Simulation summary

Formula	Space group	System	Functional	Remark	net spin moment [μ_B/atom]
MgCdCoAs2O8	No. 1	-	PBEsol+SOC	-	0.23
UPtSn	No. 189	-	mBEEF	-	0.97
MnBi2Ta2O9	No. 36	-	PBE+U	-	0.00
MoRuIrO6	No. 164	P-3m1 chemical order, 33% hetero-pairs	DFT (LDA)	not the ground state	0.20
Tb3ZrAs4	No. 65	-	DFT (PBEsol)	-	2.20
CoNb	No. 221	-	DFT (LDA)	-	0.70
YTiF6	Fm-3m	-	hybrid DFT (HSE06)	-	0.12
TiMoNbO6	No. 163	-	hybrid DFT (HSE06)	not the ground state	0.33
Nb3CrC2N2	No. 156	-	MS-B86bl	-	0.27
NiCO3	No. 167	uniaxial [1-100] strain of +2%	LDA+U	not the ground state	0.40
PtCo3	Pm-3m	-	DFT (r2SCAN)	-	1.58
Sc2IrCo	No. 225	-	optPBE-vdW	-	0.07
Cr2Se3	No. 163	(0001) biaxial strain, ε = +3%	DFT (r2SCAN)	-	1.20
WMoIr2Co4	No. 38	-	DFT (r2SCAN)	-	0.42
Eu2SnSeTe2	No. 44	-	hybrid DFT (HSE06)	-	2.33
BaMn2As2O	No. 123	parallel (FM) spin order	AM05	-	1.08